formula	space group	method	remark	formation energy [eV/atom]
FeAu7	I4/mmm	SevenNet-0 (machine-learned potential)	-	0.1
Ga5N2As3	No. 160	SCAN+rVV10	doubtful: it includes the strain energy of another functional's geometry	-0.1
Hf3SrBa2O9	No. 123	SevenNet-0 (machine-learned potential)	-	-3.4
BiAlSe	No. 62	PBEsol+D3	doubtful: it includes the strain energy of another functional's geometry	-0.4